{"compound": "YRuSi", "space_group": "P-6m2", "method": "DFT-LDA", "remark": "doubtful: it relaxed to a cell whose proportions differ from the given one's by over 8%", "formation energy [eV per atom]": -0.64}
{"compound": "Ba3GeS4O", "space_group": "R3m", "method": "HSE06 hybrid DFT", "formation energy [eV per atom]": -1.88}
{"compound": "HfPdGe", "space_group": "P-6m2", "method": "DFT (PBEsol)", "formation energy [eV per atom]": -0.79}
{"compound": "Fe2CoSn", "space_group": "F-43m", "method": "PET-OMat-S (machine-learned potential)", "formation energy [eV per atom]": 0.01}
{"compound": "Ti2Au2CuZnAl2", "space_group": "P-4m2", "method": "r2SCAN+SOC", "remark": "doubtful: it includes the strain energy of another functional's geometry", "formation energy [eV per atom]": -0.37}
{"compound": "PdInSb", "space_group": "P4/nmm", "method": "AM05", "formation energy [eV per atom]": -0.35}
{"compound": "ScAsTe", "space_group": "P4/nmm", "method": "HSE06 hybrid DFT", "formation energy [eV per atom]": -1.11}
{"compound": "RbK2Cl3", "space_group": "P-3m1", "method": "mBEEF", "formation energy [eV per atom]": -2.26}
{"compound": "LiBaAs", "space_group": "P4/nmm", "method": "AM05", "remark": "doubtful: it includes the strain energy of another functional's geometry", "formation energy [eV per atom]": -0.97}
{"compound": "zirconium nickel tin", "space_group": "P6_3mc", "method": "LAK", "formation energy [eV per atom]": -0.52}
{"compound": "LaZnAuAg", "space_group": "R3m", "method": "HSE06 hybrid DFT", "formation energy [eV per atom]": -0.43}
{"compound": "MgRhCuZn", "space_group": "Pmmm", "method": "DFT (PBEsol)", "formation energy [eV per atom]": -0.31}
{"compound": "BeInAlTe3Se", "space_group": "P1", "method": "r2SCAN meta-GGA", "formation energy [eV per atom]": -0.58}
{"compound": "Sn3O2I2", "space_group": "C2/m", "method": "r2SCAN meta-GGA", "remark": "doubtful: it includes the strain energy of another functional's geometry", "formation energy [eV per atom]": -0.81}
{"compound": "V10CuAg", "space_group": "C2/m", "method": "PET-MAD-S 1.6 (machine-learned potential)", "formation energy [eV per atom]": 0.11}
{"compound": "RhPS", "space_group": "P2_13", "method": "r2SCAN-L", "formation energy [eV per atom]": -0.79}
{"compound": "Li6TePo2", "space_group": "Immm", "method": "optB88-vdW", "formation energy [eV per atom]": -1.00}
{"compound": "Mg2Ti2Au2AgZn", "space_group": "P-4m2", "method": "r2SCAN+SOC", "formation energy [eV per atom]": -0.35}
{"compound": "TiAgZnAl", "space_group": "F-43m", "method": "SevenNet-l3i5 (machine-learned potential)", "formation energy [eV per atom]": -0.14}
{"compound": "CaZnSi2", "space_group": "R-3m", "method": "HSE06 hybrid DFT", "formation energy [eV per atom]": -0.02}
{"compound": "Ta2S5", "space_group": "Cmmm", "method": "optB86b-vdW", "formation energy [eV per atom]": -0.75}
{"compound": "BiInS2", "space_group": "R3m", "method": "r2SCAN meta-GGA", "formation energy [eV per atom]": -0.41}
{"compound": "BaLaCu2Ge2", "space_group": "P-3m1", "method": "MS2", "remark": "doubtful: it includes the strain energy of another functional's geometry", "formation energy [eV per atom]": -0.52}
{"compound": "RbLi2As", "space_group": "Fm-3m", "method": "RPA@r2SCAN", "remark": "doubtful: it includes the strain energy of another functional's geometry", "formation energy [eV per atom]": -0.50}
{"compound": "Mg3Zn2Se5", "space_group": "R-3m", "method": "DFT (PBEsol)", "formation energy [eV per atom]": -0.90}
{"compound": "Ti2CN4", "space_group": "P-3m1", "method": "BEEF-vdW", "formation energy [eV per atom]": -0.83}
{"compound": "MgZr2Ir3", "space_group": "P4/mmm", "method": "r2SCAN+D3(BJ)-ATM", "formation energy [eV per atom]": -0.83}
{"compound": "BaSrPtGa", "space_group": "R3m", "method": "WC", "formation energy [eV per atom]": -0.64}
{"compound": "lithium niobite (LiNbO2)", "method": "DFT (PBEsol)", "formation energy [eV per atom]": -2.53}
{"compound": "NaGeAs", "space_group": "P6_3mc", "method": "DFT (PBEsol)", "formation energy [eV per atom]": -0.26}
{"compound": "MgCdH2O2F2", "space_group": "Pm", "method": "r2SCAN meta-GGA", "formation energy [eV per atom]": -2.14}
{"compound": "WRh2Al3", "space_group": "P4/mmm", "method": "HSE06 hybrid DFT", "formation energy [eV per atom]": -0.80}